Computed values

O-vacancy defect near the interface of an amorphous SiO2 film on amorphous InGaZnO4, 2.2 Å into the amorphous InGaZnO4 from interface 2 / DFT (r2SCAN) (remark: one site in one model; shallow levels aren't counted; the defect moves or rebonds away from this site; a lower structure may be missing) / stable charge across the gap of amorphous InGaZnO4: 2 e